Simulation summary

the aqueous cleavage of the Ge-Si bond of GeH2(SiH3)-SiH3 (a cluster model of SiGe) by NH2O⁻, 3 further explicit waters, etchant at 1 mol/L, direct path with no adduct
functional: LC-ωPBE-D3(BJ)/SMD//B3LYP-D4
remark: this method missed its lab check
Gibbs free energy of the reactant complex relative to the separated reactants at 25 °C: 29.8 kJ/mol
G_rel of the intermediate after bond scission and attachment of a new group to the center (25 °C, reference: separated reactants): 117.5 kJ/mol
G(TS2) − G(separated reactants) for the Ge–O bond-forming and H-transfer step at 25 °C: 141.0 kJ/mol
Gibbs energy ΔG of the post-reactive complex relative to the reactants at infinite separation (25 °C): 37.2 kJ/mol

Si-H scission by F⁻(aq) (SiGe model cluster: Si(GeH3)2F-H), 3 further explicit waters, etchant at 1 mol/L, associative path
functional: PBE0-D3(BJ)/SMD//B3LYP-D4
remark: this method missed its lab check
Gibbs free energy of the reactant complex relative to the separated reactants at 25 °C: 33.1 kJ/mol
Gibbs free energy of the intermediate (adduct) relative to the separated reactants at 25 °C: 9.4 kJ/mol
ΔG‡ of TS2 (Si–H scission with H transfer, 25 °C) measured from the separated reactants: 91.0 kJ/mol
Gibbs energy ΔG of the post-reactive complex relative to the reactants at infinite separation (25 °C): -58.5 kJ/mol

the aqueous cleavage of the Y-O bond of YF2(H2O)-OY(OH)2(H2O) (a cluster model of Y2O3) by H2O2 (keeping its O-O bond), 3 further explicit waters, etchant at 1 mol/L, a path on which the metal first binds the new group
functional: PBE0-D3(BJ)/SMD//B3LYP-D4
remark: this method missed its lab check; includes the metal's uptake of water; the metal may hold too few waters; forms with a further bridge, which can be much lower, were left out
Gibbs free energy of the reactant complex relative to the separated reactants at 25 °C: -51.1 kJ/mol
Gibbs energy of activation for TS1 measured from the separated reactants (Y-O formation and H transfer, 25 °C): -37.0 kJ/mol
Gibbs energy with respect to the infinitely separated reactants of the intermediate with the bond intact and a new group other than water coordinated to the metal at 25 °C: -74.5 kJ/mol
Gibbs energy of the second transition state relative to the separated reactants (Y-O forms and Y-O breaks, 25 °C): -44.5 kJ/mol
Gibbs energy ΔG of the post-reactive complex relative to the reactants at infinite separation (25 °C): -44.0 kJ/mol

the aqueous cleavage of the Sn-O bond of Sn(CH3)(OH)2-OSn(OH)2CH3 (a cluster model of a tin-oxo resist) by HCl, 3 further explicit waters, etchant at 1 mol/L, its parts already together, a path on which the metal first binds the new group
functional: LC-ωPBE-D3(BJ)/SMD//B3LYP-D4
remark: this method missed its lab check; includes the metal's uptake of water; the metal may hold too few waters; forms with a further bridge, which can be much lower, were left out
Gibbs free energy of the reactant complex relative to the separated reactants at 25 °C: -31.2 kJ/mol
Gibbs energy of activation for TS1 measured from the separated reactants (Sn-Cl formation and H transfer, 25 °C): -3.3 kJ/mol
Gibbs energy with respect to the infinitely separated reactants of the intermediate with the bond intact and a new group other than water coordinated to the metal at 25 °C: -64.5 kJ/mol
Gibbs energy ΔG of the post-reactive complex relative to the reactants at infinite separation (25 °C): -49.6 kJ/mol

aqueous Si(OH)2F-CH2SiH3 + OH⁻ reaction (Si-C bond broken, SiC or SiCO cluster model), 3 further explicit waters, etchant at 1 mol/L, associative path
functional: ωB97M-V/C-PCM//B3LYP-D4
remark: this method missed its lab check
Gibbs free energy of the reactant complex relative to the separated reactants at 25 °C: -23.1 kJ/mol
ΔG(separated reactants → TS1) for Si-O formation with 2 H transfers at 25 °C: 28.2 kJ/mol
Gibbs free energy of the intermediate (adduct) relative to the separated reactants at 25 °C: -7.4 kJ/mol
ΔG‡(TS2) with respect to the separated reactants for Si–C scission with H transfer at 25 °C: 86.0 kJ/mol
Gibbs energy ΔG of the post-reactive complex relative to the reactants at infinite separation (25 °C): -96.8 kJ/mol

the aqueous oxidation of the Si-As bond of Si(OH)3-AsH2 (a cluster model of arsenic-doped silicon) by HO2⁻, 3 further explicit waters, etchant at 1 mol/L, multistep oxidation
functional: LC-ωPBE-D3(BJ)/SMD//B3LYP-D4
remark: this method missed its lab check
Gibbs free energy of the reactant complex relative to the separated reactants at 25 °C: -16.5 kJ/mol
Gibbs free energy change at 25 °C from the separated reactants to transition state 1 (Si-O bond-forming step): 23.1 kJ/mol
Gibbs free energy of the intermediate (adduct) relative to the separated reactants at 25 °C: 10.0 kJ/mol
ΔG(TS2) vs. separated reactants (As–O forming, Si–As and O–O breaking, H transfer, 25 °C): 43.9 kJ/mol
Gibbs energy ΔG of the post-reactive complex relative to the reactants at infinite separation (25 °C): -388.9 kJ/mol

the aqueous cleavage of the Si-O bond of Si(CH3)3-OSi(OH)3 (a cluster model of a silylated oxide or low-k film) by NH3, 3 further explicit waters, etchant at 1 mol/L, direct path with no adduct
functional: LC-ωPBE-D3(BJ)/SMD//B3LYP-D4
remark: this method missed its lab check
Gibbs free energy of the reactant complex relative to the separated reactants at 25 °C: 27.4 kJ/mol
ΔGTS vs. isolated reactants (Si–N formation + Si–O scission, T = 25 °C): 108.6 kJ/mol
Gibbs energy ΔG of the post-reactive complex relative to the reactants at infinite separation (25 °C): 75.7 kJ/mol

the aqueous oxidation of the Si-H bond of Si(SiH3)3-H (a cluster model of silicon) by ClO⁻, 3 further explicit waters, etchant at 1 mol/L, multistep oxidation
functional: LC-ωPBE-D3(BJ)/SMD//B3LYP-D4
remark: this method missed its lab check
Gibbs free energy of the reactant complex relative to the separated reactants at 25 °C: 39.5 kJ/mol
Gibbs free energy change at 25 °C from the separated reactants to transition state 1 (Si-O bond-forming step): 64.1 kJ/mol
Gibbs free energy of the intermediate (adduct) relative to the separated reactants at 25 °C: 64.7 kJ/mol
Gibbs energy of the second transition state relative to the separated reactants (H-O forms, Si-H breaks and O-Cl breaks, 25 °C): 124.6 kJ/mol
Gibbs energy ΔG of the post-reactive complex relative to the reactants at infinite separation (25 °C): -354.0 kJ/mol

the aqueous cleavage of the Si-O bond of Si(OH)F2-OSiH3 (a cluster model of SiO2) by water (helped by NH4⁺), 3 further explicit waters, etchant at 1 mol/L, associative path
functional: ωB97M-V/C-PCM//B3LYP-D4
remark: this method missed its lab check
Gibbs free energy of the reactant complex relative to the separated reactants at 25 °C: 25.0 kJ/mol
Gibbs free energy change at 25 °C from the separated reactants to transition state 1 (Si-O bond-forming step): 45.2 kJ/mol
G(first intermediate, adduct) − G(separated reactants) at 25 °C: 34.0 kJ/mol
Gibbs free energy change from the separated reactants to the second intermediate, an adduct, at 25 °C: 53.9 kJ/mol
ΔG(INT3, adduct) vs. separated reactants at 25 °C: 57.8 kJ/mol
Gibbs energy ΔG of the post-reactive complex relative to the reactants at infinite separation (25 °C): 33.1 kJ/mol

rupture of the Si–O linkage of Si(OH)2F-OSiH3 (a molecular model of SiO2) on attack by HF together with HCl in water, 3 further explicit waters, etchant at 1 mol/L, its parts already together, associative path
functional: r2SCAN-D4/SMD//B3LYP-D4
remark: this method missed its lab check
Gibbs free energy of the reactant complex relative to the separated reactants at 25 °C: 12.0 kJ/mol
Gibbs energy of activation for TS1 measured from the separated reactants (Si-F formation and H transfer, 25 °C): 42.1 kJ/mol
G(first intermediate, adduct) − G(separated reactants) at 25 °C: 19.7 kJ/mol
G_rel of the 2nd TS (H transfer, 25 °C, reference: reactants at infinite separation): 28.1 kJ/mol
Gibbs free energy change from the separated reactants to the second intermediate, an adduct, at 25 °C: 32.7 kJ/mol
Gibbs energy ΔG of the post-reactive complex relative to the reactants at infinite separation (25 °C): 4.0 kJ/mol

the aqueous cleavage of the Si-N bond of Si(NH2)2(OH)-NHSiH3 (a cluster model of silicon nitride) by H2SO4, 3 further explicit waters, etchant at 1 mol/L, its parts already together, associative path
functional: ωB97M-V/C-PCM//B3LYP-D4
remark: this method missed its lab check
Gibbs free energy of the reactant complex relative to the separated reactants at 25 °C: -32.3 kJ/mol
Gibbs energy of activation for TS1 measured from the separated reactants (Si-O formation and H transfer, 25 °C): -23.6 kJ/mol
G(first intermediate, adduct) − G(separated reactants) at 25 °C: -86.7 kJ/mol
Gibbs free energy of TS2 (Si–O bond formation) relative to the separated reactants at 25 °C: -65.5 kJ/mol
Gibbs free energy change from the separated reactants to the second intermediate, an adduct, at 25 °C: -77.5 kJ/mol
relative Gibbs energy of TS3 (Si-O scission and H transfer, 25 °C, separated reactants = 0): -71.1 kJ/mol

low-k OSG Si-O scission by HF2⁻(aq) with NH4⁺(aq) (cluster model Si(CH3)3-OSiH3), 3 further explicit waters, etchant at 1 mol/L, its parts already together, direct path with no adduct
functional: LC-ωPBE-D3(BJ)/SMD//B3LYP-D4
remark: this method missed its lab check
Gibbs free energy of the reactant complex relative to the separated reactants at 25 °C: 32.2 kJ/mol
ΔG(separated reactants → TS, 25 °C) for concerted Si–F formation, Si–O cleavage and H transfer: 77.9 kJ/mol
Gibbs energy ΔG of the post-reactive complex relative to the reactants at infinite separation (25 °C): 22.5 kJ/mol

HF2⁻-induced Si–H bond rupture in SiH(SiH3)2-H (a molecular model of silicon) in aqueous media, 3 further explicit waters, etchant at 1 mol/L, associative path
functional: LC-ωPBE-D3(BJ)/SMD//B3LYP-D4
remark: this method missed its lab check
Gibbs free energy of the reactant complex relative to the separated reactants at 25 °C: 30.4 kJ/mol
ΔG(separated reactants → TS1) for Si-F formation with 2 H transfers at 25 °C: 76.4 kJ/mol
Gibbs free energy of the intermediate (adduct) relative to the separated reactants at 25 °C: 72.8 kJ/mol
ΔG‡ of TS2 (Si–H scission with H transfer, 25 °C) measured from the separated reactants: 82.9 kJ/mol
Gibbs energy ΔG of the post-reactive complex relative to the reactants at infinite separation (25 °C): -31.5 kJ/mol

Si–O bond scission in SiF3-OSiF3, a molecular model of SiO2, via acidic hydrolysis with H3O⁺ in water, 3 further explicit waters, etchant at 1 mol/L, associative path
functional: LC-ωPBE-D3(BJ)/SMD//B3LYP-D4
remark: this method missed its lab check; probably too high, as the hydronium must stay beside the bond
Gibbs free energy of the reactant complex relative to the separated reactants at 25 °C: 41.3 kJ/mol
G(first intermediate, adduct) − G(separated reactants) at 25 °C: 41.6 kJ/mol
G_rel of the 2nd TS (H transfer, 25 °C, reference: reactants at infinite separation): 51.6 kJ/mol
Gibbs free energy change from the separated reactants to the second intermediate, an adduct, at 25 °C: 45.0 kJ/mol
relative Gibbs energy of TS3 (Si-O scission and H transfer, 25 °C, separated reactants = 0): 68.7 kJ/mol
Gibbs energy ΔG of the post-reactive complex relative to the reactants at infinite separation (25 °C): 45.1 kJ/mol

wet-etch step in which aqueous OH⁻ breaks the Ge-Si bond of the SiGe cluster model GeH(GeH3)(SiH3)-SiH3, 3 further explicit waters, etchant at 1 mol/L, direct path with no adduct
functional: ωB97M-V/C-PCM//B3LYP-D4
remark: this method missed its lab check
Gibbs free energy of the reactant complex relative to the separated reactants at 25 °C: 43.4 kJ/mol
G_rel of the intermediate after bond scission and attachment of a new group to the center (25 °C, reference: separated reactants): 112.6 kJ/mol
G_rel of the 2nd TS (H transfer, 25 °C, reference: reactants at infinite separation): 123.1 kJ/mol
Gibbs energy ΔG of the post-reactive complex relative to the reactants at infinite separation (25 °C): 39.2 kJ/mol

aqueous oxidation of the Si-C bond of Si(OH)3-CH2SiH3 (a cluster model of SiC or SiCO) by H2SO5, 3 further explicit waters, etchant at 1 mol/L, its parts already together, multistep oxidation
functional: PBE0-D3(BJ)/SMD//B3LYP-D4
remark: this method missed its lab check
Gibbs free energy of the reactant complex relative to the separated reactants at 25 °C: 5.7 kJ/mol
ΔG(separated reactants → TS1) for Si-O formation with 2 H transfers at 25 °C: 63.8 kJ/mol
Gibbs free energy of the intermediate (adduct) relative to the separated reactants at 25 °C: 57.6 kJ/mol
Gibbs energy of the second transition state relative to the separated reactants (C-O forms, Si-C breaks, O-O breaks and H transfer, 25 °C): 126.4 kJ/mol
Gibbs energy ΔG of the post-reactive complex relative to the reactants at infinite separation (25 °C): -308.3 kJ/mol

aqueous cleavage of the Zn-O bond of Zn(OH)(H2O)2-OZn(OH)(H2O)2 (a cluster model of an oxide of In, Ga, Zn or Sn, such as IGZO or ITO) by HF2⁻ with NH4⁺, 3 further explicit waters, etchant at 1 mol/L, its parts already together, a path on which the metal first binds the new group
functional: ωB97M-V/C-PCM//B3LYP-D4
remark: this method missed its lab check; includes the metal's uptake of water; the metal may hold too few waters; forms with a further bridge, which can be much lower, were left out
Gibbs free energy of the reactant complex relative to the separated reactants at 25 °C: -36.9 kJ/mol
Gibbs free energy change at 25 °C from the separated reactants to transition state 1 (Zn-F bond-forming step): -24.6 kJ/mol
Gibbs energy with respect to the infinitely separated reactants of the intermediate with the bond intact and a new group other than water coordinated to the metal at 25 °C: -50.4 kJ/mol
Gibbs free energy of TS2 (Zn–O bond cleavage) relative to the separated reactants at 25 °C: -12.7 kJ/mol
Gibbs energy ΔG of the post-reactive complex relative to the reactants at infinite separation (25 °C): -25.8 kJ/mol

the aqueous cleavage of the Si-O bond of Si(OH)2-O in the ring Si(OH)2O(Si(OH)2O)2 (a cluster model of strained SiO2) by F⁻, 3 further explicit waters, etchant at 1 mol/L, associative path
functional: r2SCAN-D4/SMD//B3LYP-D4
remark: this method missed its lab check
Gibbs free energy of the reactant complex relative to the separated reactants at 25 °C: -23.9 kJ/mol
Gibbs free energy change at 25 °C from the separated reactants to transition state 1 (Si-F bond-forming step): 19.5 kJ/mol
Gibbs free energy of the intermediate (adduct) relative to the separated reactants at 25 °C: -2.2 kJ/mol
Gibbs free energy of TS2 (Si–O bond cleavage) relative to the separated reactants at 25 °C: 29.3 kJ/mol
Gibbs energy ΔG of the post-reactive complex relative to the reactants at infinite separation (25 °C): -2.9 kJ/mol

Si–Ge scission by HF2⁻(aq) in SiGe underneath its native oxide (cluster model: Si(OSiH3)(GeH3)2-GeH3), 3 further explicit waters, etchant at 1 mol/L, associative path
functional: r2SCAN-D4/SMD//B3LYP-D4
remark: this method missed its lab check
Gibbs free energy of the reactant complex relative to the separated reactants at 25 °C: 32.0 kJ/mol
ΔG(separated reactants → TS1) for Si-F formation with 2 H transfers at 25 °C: 44.8 kJ/mol
G(first intermediate, adduct) − G(separated reactants) at 25 °C: 40.9 kJ/mol
Gibbs free energy of the second intermediate (bond cleaved, new group on the central atom) relative to the separated reactants at 25 °C: 51.7 kJ/mol
Gibbs free energy of TS3 (Si–F bond formation with H transfer) relative to the separated reactants at 25 °C: 55.3 kJ/mol
Gibbs free energy change ΔG from the free reactants to the 3rd intermediate (bond broken, central atom bearing a new group) at 25 °C: 45.9 kJ/mol

Si-N bond breaking by H2O (H3PO4-assisted, aqueous, Si3N4 cluster model Si(NH2)(OH)2-N(SiH3)2), 3 further explicit waters, etchant at 1 mol/L, associative path
functional: PBE0-D3(BJ)/SMD//B3LYP-D4
remark: this method missed its lab check
Gibbs free energy of the reactant complex relative to the separated reactants at 25 °C: -17.0 kJ/mol
Gibbs free energy change at 25 °C from the separated reactants to transition state 1 (Si-O bond-forming step): 17.0 kJ/mol
G(first intermediate, adduct) − G(separated reactants) at 25 °C: 1.9 kJ/mol
Gibbs free energy change from the separated reactants to the second intermediate, an adduct, at 25 °C: 0.6 kJ/mol
free energy of the third activated complex (H transfer) relative to the sum of the individual reactant free energies at 25 °C: 2.2 kJ/mol
ΔG(INT3, adduct) vs. separated reactants at 25 °C: -8.5 kJ/mol

aqueous cleavage of the Si-N bond of Si(OH)3-NHSiH3 (a cluster model of silicon nitride) by NH2OH (by its O), 3 further explicit waters, etchant at 1 mol/L, associative path
functional: ωB97M-V/C-PCM//B3LYP-D4
remark: this method missed its lab check
Gibbs free energy of the reactant complex relative to the separated reactants at 25 °C: 12.7 kJ/mol
Gibbs free energy change at 25 °C from the separated reactants to transition state 1 (Si-O bond-forming step): 89.5 kJ/mol
G(first intermediate, adduct) − G(separated reactants) at 25 °C: 68.4 kJ/mol
G_rel of the 2nd TS (H transfer, 25 °C, reference: reactants at infinite separation): 63.8 kJ/mol
Gibbs free energy change from the separated reactants to the second intermediate, an adduct, at 25 °C: 38.7 kJ/mol
Gibbs energy ΔG of the Si–N bond-breaking transition state TS3 at 25 °C referenced to infinitely separated reactants: 38.9 kJ/mol

neutral aqueous hydrolysis of B(OH)2–OB(OH)2 (a cluster mimicking B2O3) at the B–O bond, 3 further explicit waters, in pure water, associative path
functional: LC-ωPBE-D3(BJ)/SMD//B3LYP-D4
remark: this method missed its lab check
Gibbs free energy of the reactant complex relative to the separated reactants at 25 °C: 11.4 kJ/mol
Gibbs free energy change at 25 °C from the separated reactants to transition state 1 (B-O bond-forming step): 41.9 kJ/mol
G(first intermediate, adduct) − G(separated reactants) at 25 °C: 29.7 kJ/mol
Gibbs free energy change from the separated reactants to the second intermediate, an adduct, at 25 °C: 42.9 kJ/mol
ΔG(INT3, adduct) vs. separated reactants at 25 °C: 46.3 kJ/mol
Gibbs free energy change at 25 °C on going from the separated reactants to transition state 4 (breaking of the B-O bond): 49.0 kJ/mol

aqueous etch step in which water breaks the Si-O bond of Si(OH)3-OGe(OH)3 (cluster model for SiGe oxide), 3 further explicit waters, in pure water, associative path
functional: r2SCAN-D4/SMD//B3LYP-D4
remark: this method missed its lab check
Gibbs free energy of the reactant complex relative to the separated reactants at 25 °C: -5.2 kJ/mol
G(first intermediate, adduct) − G(separated reactants) at 25 °C: 47.9 kJ/mol
ΔG‡ of TS2 (2 H transfers) measured from the separated reactants at 25 °C: 60.7 kJ/mol
Gibbs free energy change from the separated reactants to the second intermediate, an adduct, at 25 °C: 58.3 kJ/mol
ΔG(INT3, adduct) vs. separated reactants at 25 °C: 55.2 kJ/mol
Gibbs energy ΔG of the post-reactive complex relative to the reactants at infinite separation (25 °C): 4.5 kJ/mol

aqueous cleavage of the Si-O bond of Si(OSiH3)3-OH (a cluster model of SiO2) by OH⁻, 3 further explicit waters, etchant at 1 mol/L, associative path
functional: PBE0-D3(BJ)/SMD//B3LYP-D4
remark: this method missed its lab check
Gibbs free energy of the reactant complex relative to the separated reactants at 25 °C: -22.9 kJ/mol
ΔG(separated reactants → TS1) for Si-O formation with 2 H transfers at 25 °C: 52.1 kJ/mol
Gibbs free energy of the intermediate (adduct) relative to the separated reactants at 25 °C: 5.4 kJ/mol
G(TS2) − ΣG(isolated reactants) for Si–O bond breaking with 2 H transfers at 25 °C: 51.6 kJ/mol
Gibbs energy ΔG of the post-reactive complex relative to the reactants at infinite separation (25 °C): -24.3 kJ/mol